Q: What does r²SCAN+rVV10 give for the point defect Fe_Pt (site 2 of 2) in SnPt4S10 (No. 2) (sublattice concentration 1/8) (remark: doubtful)?
A: The substitution energy E_sub is 0.61 eV.

Task: estimate the r²SCAN result for the point defect Ge_Al in Cu2ZnAlSe4 (No. 121) (sublattice concentration 1/4).
Answer: substitution energy E_sub 1.50 eV

Task: estimate the vdW-DF-cx result for the point defect Ru_Fe in MnFeSi2 (No. 123) (sublattice concentration 1/8) (remark: doubtful: it includes the strain energy of another functional's geometry).
Answer: substitution energy E_sub 0.15 eV

Task: estimate the WC result for the point defect I_S (site 1 of 2) in Y4CS3 (No. 139) (sublattice concentration 1/12) (remark: doubtful: it includes the strain energy of another functional's geometry).
Answer: substitution energy E_sub 3.34 eV

Task: estimate the LDA result for the point defect Ge_B (next to 1 C) in B6C (No. 166) (sublattice concentration 1/48) (remark: doubtful: it includes the strain energy of another functional's geometry).
Answer: substitution energy E_sub 2.54 eV

Task: estimate the SG4 result for the point defect Zr_La in La2Au4ZnGa3 (No. 21) (sublattice concentration 1/6) (remark: doubtful: it includes the strain energy of another functional's geometry).
Answer: substitution energy E_sub 1.89 eV

Q: What does HSE06+D3(BJ) give for the point defect Cl_Se (site 2 of 2) in Se2S (No. 4) (sublattice concentration 1/24) (remark: doubtful: it includes the strain energy of another functional's geometry)?
A: The substitution energy E_sub is 0.77 eV.

Q: What does r²SCAN give for Cd substituting for Ti (site 1 of 2) in gamma-Ti3O5 (C2/c) (1 in 12)?
A: The substitution energy E_sub is 3.71 eV.

Q: What does LDA give for the point defect Ge_Al (4-fold site) in PdAl4Si (No. 166) (sublattice concentration 1/16) (remark: doubtful: it includes the strain energy of another functional's geometry)?
A: The substitution energy E_sub is 0.29 eV.

Task: estimate the LDA result for the point defect Bi_Ti in Ti3InN (No. 166) (sublattice concentration 1/21) (remark: doubtful: it includes the strain energy of another functional's geometry).
Answer: substitution energy E_sub 4.39 eV

Q: What does SOGGA give for the point defect Re_Ge in germanium disulfide (No. 122) (sublattice concentration 1/10) (remark: doubtful: it includes the strain energy of another functional's geometry)?
A: The substitution energy E_sub is 1.96 eV.

Q: What does HSE06 give for the point defect Cd_Ti in TiCoSi (No. 189) (sublattice concentration 1/9)?
A: The substitution energy E_sub is 3.22 eV.